First-principles data

We ran r2SCAN on Hf on Al's site next to interstitial N in wurtzite AlN in P63mc (charge -2) (remark: such values missed their lab check) and found that its initial-state N 1s binding-energy shift from the perfect crystal (one atom 1.1 Å from the defect's centre) is -2.85 eV, its initial-state N 1s binding-energy shift from the perfect crystal (mean over 2 atoms 1.9 Å from the defect's centre) is -1.93 eV, its initial-state N 1s binding-energy shift from the perfect crystal (one atom 2.6 Å from the defect's centre) is -1.08 eV, its initial-state N 1s binding-energy shift from the perfect crystal (one atom 2.9 Å from the defect's centre, the lower in value of 2 sorts there) is -0.69 eV, its initial-state N 1s binding-energy shift from the perfect crystal (one atom 2.9 Å from the defect's centre, the higher in value of 2 sorts there) is -0.54 eV and its initial-state N 1s binding-energy shift from the perfect crystal (one atom 3.0 Å from the defect's centre) is -2.37 eV.

When Be on B's site next to a vacancy of N in h-BN in P63/mmc (at the measured lattice, charge +2) is calculated with r2SCAN (remark: such values missed their lab check), the initial-state N 1s binding-energy shift from the perfect crystal (one atom 3.2 Å from the defect's centre) is 2.36 eV and the initial-state N 1s binding-energy shift from the perfect crystal (one atom 3.3 Å from the defect's centre) is 2.76 eV.

We ran r2SCAN on the Sc$_\text{Ga}$–H$_\text{i}$ pair in wurtzite GaN (defect charge of +1) (remark: such values missed their lab check) and found that its initial-state N 1s binding-energy shift from the perfect crystal (one atom 0.6 Å from the defect's centre) is 1.23 eV, its initial-state N 1s binding-energy shift from the perfect crystal (mean over 2 atoms 3.0 Å from the defect's centre, the lower in value of 2 sorts there) is 0.03 eV, its initial-state N 1s binding-energy shift from the perfect crystal (one atom 3.0 Å from the defect's centre, the higher in value of 2 sorts there) is 0.08 eV, its initial-state N 1s binding-energy shift from the perfect crystal (one atom 3.1 Å from the defect's centre) is 0.61 eV, its initial-state N 1s binding-energy shift from the perfect crystal (mean over 3 atoms 3.2 Å from the defect's centre) is 0.51 eV and its initial-state N 1s binding-energy shift from the perfect crystal (mean over 2 atoms 3.3 Å from the defect's centre) is 0.44 eV.

When Hf on Si's site next to Mg on Si's site in β-Si3N4 in P63/m (charge -2) is calculated with r2SCAN (remark: such values missed their lab check), the initial-state N 1s binding-energy shift from the perfect crystal (one atom 1.2 Å from the defect's centre) is -2.92 eV, the initial-state N 1s binding-energy shift from the perfect crystal (one atom 1.8 Å from the defect's centre) is -1.75 eV, the initial-state N 1s binding-energy shift from the perfect crystal (mean over 2 atoms 2.7 Å from the defect's centre) is -1.73 eV, the initial-state Si 2p binding-energy shift from the perfect crystal (one atom 2.8 Å from the defect's centre) is -1.66 eV, the initial-state N 1s binding-energy shift from the perfect crystal (mean over 2 atoms 2.9 Å from the defect's centre) is -2.58 eV and the initial-state Si 2p binding-energy shift from the perfect crystal (mean over 2 atoms 3.2 Å from the defect's centre) is -1.39 eV.